Simulation summary

compound, space group, functional, result
Ca₄HgSn₂, No. 166, HSE06, computed band gap 0.00 eV
Pb₃O₂Br₂, No. 62, r²SCAN+rVV10, 11 component of the elastic stiffness tensor in Voigt notation 47.9 GPa; 12 component of the elastic stiffness tensor in Voigt notation 17.4 GPa; 13 component of the elastic stiffness tensor in Voigt notation 15.8 GPa; 22 component of the elastic stiffness tensor in Voigt notation 82.6 GPa; 23 component of the elastic stiffness tensor in Voigt notation 10.9 GPa; 33 component of the elastic stiffness tensor in Voigt notation 42.0 GPa
Rb₂PbZn₂S₄, No. 12, r²SCAN+rVV10 shifted to the HSE06 gap, computed onset–gap separation (E_onset − E_gap) 0.81 eV; direct-transition absorption onset at α = 10 × 10⁴ cm⁻¹ 3.86 eV; direct absorption coefficient at 589 nm 0.00 per μm; photovoltaic efficiency limit of a 0.5 μm film from direct optical transitions 3.5 %
RhPt₂Cu, No. 139, r2SCAN, D(EF) 1.01 per eV per atom